Calculated properties

Calculations on orthorhombic tungsten phosphide(100) (d_slab = 5.7 Å) with PBEsol yield a N(E) within ~0.2 eV of EF of 0.521 states/eV per atom.

With PBE, we obtain for KNiS₂(001) (C2/c) (d_slab = 5.1 Å) a N(E) within ~0.2 eV of EF of 1.447 states/eV per atom.